{"compound": "MoSSe bilayer halfway between AbA BcB and AbA CaC stacking, lower layer S-Mo-Se and upper layer Se-Mo-S from the bottom", "system": "under -4% biaxial strain, stacking listed bottom to top, anions in uppercase", "method": "HSE06-D3(BJ) on r²SCAN+rVV10 geometries", "remark": "not checked against measurements; sensitive to the layer spacing, which this method didn't relax", "E − E(AbA BcB) [meV per unit cell]": 22.40}